SbP3 (space group R3) was studied in HSE06, where its theoretical smallest valence-to-conduction band gap at the same k-point equals 1.470 eV.
Within PBEsol, Li3PTe4 (space group P-43m) is found to have a theoretical smallest valence-to-conduction band gap at the same k-point of 0.962 eV.
Na3HF2 (space group Immm) (+0.8% strain applied along the [001] axis) was studied in evGW0@r2SCAN, where its theoretical smallest valence-to-conduction band gap at the same k-point equals 9.648 eV.
Within GW (G0W0@HSE06), ScInAu2O6 (space group P2/m) is found to have a theoretical smallest valence-to-conduction band gap at the same k-point of 2.927 eV.
K2PbSnP2 (space group P3m1) was studied in PBEsol, where its theoretical smallest valence-to-conduction band gap at the same k-point equals 0.694 eV.
BaMgO2 (space group P4/nmm) was studied in DD-RSH-CAM, where its theoretical smallest valence-to-conduction band gap at the same k-point equals 5.722 eV.
Within DSH, In2BAl2N5 (space group R3m) is found to have a theoretical smallest valence-to-conduction band gap at the same k-point of 2.237 eV.
Sr2Zn2Sb2O (space group P63/mmc) was studied in PBEsol, where its theoretical smallest valence-to-conduction band gap at the same k-point equals 0.992 eV.
Within GW (G0W0@r2SCAN), KInW2O8 (space group P-3m1) (using the RbInW2O8 cell parameters) is found to have a theoretical smallest valence-to-conduction band gap at the same k-point of 6.912 eV.
Within PBEsol, MgB2C2 (space group Pnnm) is found to have a theoretical smallest valence-to-conduction band gap at the same k-point of 1.710 eV.
Within TASK, Mg8SeTe7 (space group P3m1) is found to have a theoretical smallest valence-to-conduction band gap at the same k-point of 4.269 eV.
Within HSE06, Rb2MgHgF6 (space group Fm-3m) is found to have a theoretical smallest valence-to-conduction band gap at the same k-point of 4.933 eV.
ScGaN2 (space group C2/m) was studied in DD-RSH-CAM, where its theoretical smallest valence-to-conduction band gap at the same k-point equals 2.867 eV.
Within r2SCAN, Cu2ZnZrSe4 (space group I-42m) is found to have a theoretical smallest valence-to-conduction band gap at the same k-point of 0.999 eV.
Within r2SCAN, Ba3Mg2Cu2P4 (space group P-3m1) is found to have a theoretical smallest valence-to-conduction band gap at the same k-point of 0.945 eV.
Within GW (G0W0@r2SCAN), Zn4HgS5 (space group R3m) is found to have a theoretical smallest valence-to-conduction band gap at the same k-point of 1.931 eV.
Within rMS-RPBEl, LaCu2BiO2Se2 (space group P4mm) is found to have a theoretical smallest valence-to-conduction band gap at the same k-point of 0.269 eV.
Within HSE06, Hf3TiO8 (space group C2/m) (on the lattice of Hf3ZrO8) is found to have a theoretical smallest valence-to-conduction band gap at the same k-point of 4.023 eV.
BaCaAs2 (space group P-6m2) (+2% uniaxial strain along [1-100]) was studied in HSEsol+SOC, where its theoretical smallest valence-to-conduction band gap at the same k-point equals 1.092 eV, its E_strain equals 2.404 meV atom⁻¹ and its applied uniaxial stress (σ > 0 for tension) equals 1.270 GPa.
Within vdW-DF3-opt2, Nb2S5 (space group C2/c) is found to have a theoretical smallest valence-to-conduction band gap at the same k-point of 0.431 eV.
Within evGW@r2SCAN, GeSi3 (space group Cmcm) (-0.75% biaxial strain in the (001) plane) is found to have a theoretical smallest valence-to-conduction band gap at the same k-point of 1.141 eV.
Within HSE06, Mg2Zn2Se3Te (space group Pm) is found to have a theoretical smallest valence-to-conduction band gap at the same k-point of 2.410 eV.
Within PBEsol, NaTl4Br3I2 (space group C2/m) is found to have a theoretical smallest valence-to-conduction band gap at the same k-point of 2.428 eV.
Within HSE06+D3, BaOBr (space group C2/m) (remark: doubtful: two programs disagree under rVV10) is found to have a theoretical smallest valence-to-conduction band gap at the same k-point of 4.407 eV.
Within HISS+SOC, BaAg2GeS2Te2 (space group C2) is found to have a theoretical smallest valence-to-conduction band gap at the same k-point of 1.573 eV and a hole eff. mass (directional harmonic avg.) of 0.461 mₑ.
RbNa2CuO2 (space group I4/mmm) (using the CsNa2CuO2 cell parameters) was studied in LC-ωPBE, where its theoretical smallest valence-to-conduction band gap at the same k-point equals 9.034 eV.
Cs2La2SSe3 (space group P3m1) (-0.75% biaxial strain parallel to (0001)) was studied in HSE12, where its theoretical smallest valence-to-conduction band gap at the same k-point equals 3.595 eV.
Within LAK, MgHgO2 (space group P63/mmc) is found to have a theoretical smallest valence-to-conduction band gap at the same k-point of 2.285 eV.
Within GW (G0W0@r2SCAN), ZnAl2SiN4 (space group Pm) is found to have a theoretical smallest valence-to-conduction band gap at the same k-point of 4.360 eV.
RbCa2O6At (space group R-3) (using the RbSr2O6At cell parameters) was studied in HISS+SOC, where its theoretical smallest valence-to-conduction band gap at the same k-point equals 4.074 eV.
Within LDA, Mg4TeSe3 (space group Pm-3m) is found to have a theoretical smallest valence-to-conduction band gap at the same k-point of 1.107 eV.
SrCa5O6 (space group C2/m) (-1.5% biaxial strain in the (001) plane) was studied in GW (G0W0@PBEsol), where its theoretical smallest valence-to-conduction band gap at the same k-point equals 5.970 eV.